First-principles data

According to r2SCAN+rVV10, the reaction O-TiCl3* + H2O → O-TiCl2(OH)* + HCl (co-reactant's ligand exchange; following O-H* + TiCl4 → O-TiCl3* + HCl; the grafted Ti is bonded to two O of the surface) on monoclinic HfO2(-111) hydroxylated to 2.3 terminal OH/nm² and 2.3 bridging OH/nm² (simulation cell of area 1.31 nm²) (remark: this method missed its lab check on barriers; a higher saddle may lie on the way; the barrier may be largely the molecule's release from another site; the path ends above the lowest product, and the step's own rise may be far lower; the products lie above the transition state; the saddle covers only part of the step) has an overall kinetic barrier (largest E_later − E_earlier over all pairs of states, counting desorption) of 1.79 eV.
At the ωB97M-V//r2SCAN+rVV10 with a CCSD(T) cluster correction level, the etch step (*NH)3SiF + HF(g) + HF(g) → (*NH)2SiF2 + *NH2 + HF(g) (HF breaking the Si-N back bond, with a second HF as the proton's relay; NH in place of three of the site's O neighbours) on α-cristobalite SiO2(101) with 4.9 single silanols per nm² (1.63 nm² cell) (remark: r2SCAN+rVV10 missed its lab check on barriers; a better way to the gas may need less; a higher saddle may lie on the way; the saddle covers only a later part of the step) shows an overall barrier height with desorption, max(E_j − E_i) for state j after state i of 0.45 eV.
At the rev-vdW-DF2 level, indiffusion of atomic nitrogen at the silicon/titanium-terminated Ti5Si3(0001) surface (N areal density 2.1 nm⁻², initial state: most stable surface site, final state: most stable subsurface site no deeper than 2.15 Å) (remark: not checked against measurements) shows an overall activation barrier E_a (not ZPE-corrected) of 0.39 eV, a barrier zero-point correction ΔZPE of -0.01 eV and a prefactor of the rate constant at 300 °C of 5.8e+12 s⁻¹.
According to RPBE//r2SCAN+rVV10, the ligand transfer F* + HCOOH → HCOO* + HF, which hands HCOO to a top Hf atom (originally bonded to 6 F) on HfF4(100) (1.52 nm² cell) (remark: r2SCAN+rVV10 missed its lab check on barriers; the product has a lower form) has an overall barrier height with desorption, max(E_j − E_i) for state j after state i of 1.37 eV.
At the rev-vdW-DF2//r2SCAN+rVV10 level, the ligand transfer F* + Sn(acac)2 → acac* + SnF(acac), which hands acac to a top Sn atom (originally bonded to 5 O and 1 F) on fluorinated rutile SnO2(110) surface with F coverage of 9.3 nm⁻² (cell area 1.29 nm²) (remark: r2SCAN+rVV10 missed its lab check on barriers; a higher saddle may lie on the way; a lower path may exist; a structure isn't fully relaxed; its electronic state is in doubt; sensitive to the slab's thickness; the saddle may be that of another motion) shows an overall barrier height with desorption, max(E_j − E_i) for state j after state i of 3.89 eV.
At the HSE06-D3(BJ)//r2SCAN+rVV10 level, the ligand transfer Cl* + Hacac → acac* + HCl, which hands acac to a top Zn atom (originally bonded to 4 Cl) on (100) face of ZnCl2 in the δ phase (cell area 1.82 nm²) (remark: r2SCAN+rVV10 missed its lab check on barriers; a lower path may exist; the product has a lower form) shows an overall barrier height with desorption, max(E_j − E_i) for state j after state i of 1.62 eV.
At the rev-vdW-DF2 level, inward diffusion of B at the Ni-terminated δ-Ni2Si(100) surface (axes b < a < c, 1.9 B atoms/nm², from its most stable site on the surface to that up to 2.15 Å deep) (remark: not checked against measurements) shows an overall activation barrier E_a (not ZPE-corrected) of 0.68 eV, a barrier zero-point correction ΔZPE of 0.01 eV and a prefactor of the rate constant at 300 °C of 3.9e+12 s⁻¹.
According to RPBE//r2SCAN+rVV10, the ligand transfer F* + AlCl(CH3)2 → CH3* + AlFCl(CH3), which hands CH3 to a top Sc atom (originally bonded to 5 F; already with 1 CH3 in place of as many F) on ScF3(100) slab at its fivefold-coordinated site (cell area 1.62 nm²) (remark: r2SCAN+rVV10 missed its lab check on barriers; a higher saddle may lie on the way; a lower path may exist; other bonds change too; the product has a lower form) has an overall barrier height with desorption, max(E_j − E_i) for state j after state i of 2.56 eV.
According to RPBE on rescaled rev-vdW-DF2 geometries, outdiffusion of atomic nitrogen at the nickel/silicon-terminated NiSi(010) surface (axes b < a < c, outward move of the weakest-bound N from an adlayer of 10.4 atoms/nm² (6 per cell), from its most stable site no more than 2.15 Å below the surface to the most stable surface site, other N atoms left on the surface) (remark: not checked against measurements; a host atom moved far off its site; metastable, as a structure with a displaced host atom lies lower; a lower route may have been missed; a lower minimum on the inner side makes the barrier from there higher; the saddle leads to a state with a displaced host atom) has an overall activation barrier E_a (not ZPE-corrected) of 0.57 eV.
According to ωB97M-V//r2SCAN+rVV10, the reaction N-H* + Hf(NMe2)4 → N-Hf(NMe2)3* + HNMe2 (first ligand exchange) on amorphous Si3N4 with 4.3 NH2 and 4.3 NH per nm² (surface supercell of 1.16 nm²) (remark: r2SCAN+rVV10 missed its lab check on barriers; its edge-sharing tetrahedra may be unusually reactive; one patch of a glass that a learned potential made; the path ends above the lowest product, and the step's own rise may be far lower) has an overall kinetic barrier for reaction and desorption (largest cumulative climb between any state and a later one) of 0.78 eV.
According to r2SCAN+rVV10 on rescaled rev-vdW-DF2 geometries, carbon in-diffusion at the Si/Ti-terminated C54-TiSi2(131) surface (lattice constants a < b < c, 1.4 C per nm², inward diffusion, most stable site on the surface to most stable site up to 2.15 Å deep) (remark: not checked against measurements; the highest saddle may be that of a move along the surface; the saddle leads to a state with a displaced host atom) has an overall activation barrier E_a (not ZPE-corrected) of 0.66 eV.
At the r2SCAN+rVV10 on rescaled rev-vdW-DF2 geometries level, subsurface N migration toward the (110) surface of Nb (θ_N = 1.6 nm⁻², IS: lowest subsurface minimum at depth ≤ 2.15 Å, FS: lowest on-surface minimum) (remark: the same calculation in rev-vdW-DF2 missed its lab check) shows an overall activation barrier E_a (not ZPE-corrected) of 0.88 eV.
According to HSE06-D3(BJ)//r2SCAN+rVV10, the reaction O-H* + MgCp2 → O-Mg(C5H5)* + CpH (first ligand exchange) on hydroxylated α-Al2O3(0001) surface (15.3 bridging OH nm⁻²) (surface supercell of 1.37 nm²) (remark: r2SCAN+rVV10 missed its lab check on barriers; a higher saddle may lie on the way; the path ends above the lowest product, and the step's own rise may be far lower) has an overall kinetic barrier for reaction and desorption (largest cumulative climb between any state and a later one) of 1.09 eV.
At the HSE06-D3(BJ)//r2SCAN+rVV10 with a CCSD(T) cluster correction level, the etch step (*Ge)2(*GeH)GeH + Br(g) → (*Ge)2(*GeH)Ge• + HBr(g) (Br• taking H) on hydrogen-passivated Ge(100)-2×1 surface with one hydrogen atom on each dimer atom (in-plane cell area of 1.28 nm²) (remark: this method missed its lab check on barriers; no saddle was found; semilocal DFT tends to lower or remove radicals' barriers; the barrier from the intact adsorbed state is unknown; the path is probably at a poor site) shows an overall barrier height (greatest energy of any state above any preceding one, desorption steps included) of 0.22 eV.
According to r2SCAN+rVV10, the ligand transfer F* + Hacac → acac* + HF, which hands acac to a top Al atom (originally bonded to 5 F) on amorphous form of AlF3 (cell area 1.39 nm²) (remark: this method missed its lab check on barriers; a higher saddle may lie on the way; a lower path may exist; one site of one small amorphous model; the barrier may be largely the molecule's release from another site; the product has a lower form) has an overall barrier height with desorption, max(E_j − E_i) for state j after state i of 2.98 eV.
According to r2SCAN+rVV10 on rescaled rev-vdW-DF2 geometries, outward diffusion of H at the Si-terminated hexagonal MoSi2(10-11) surface (the most weakly bound atom of an adsorbed layer of 9.8 H atoms/nm² (7 per cell), with the others left on the surface, from its most stable site 2.15 to 4.3 Å deep to that up to 2.15 Å deep) (remark: not checked against measurements) has an overall activation barrier E_a (not ZPE-corrected) of 0.40 eV.
According to BEEF-vdW on rescaled rev-vdW-DF2 geometries, migration of the H atom deeper into NiAl at its Al-terminated (100) surface (10.6 H/nm² (7/cell), weakest-bound adatom, surface → subsurface (≤ 2.15 Å deep), most stable site of each, rest on the surface) (remark: not checked against measurements) has an overall activation barrier E_a (not ZPE-corrected) of 0.75 eV.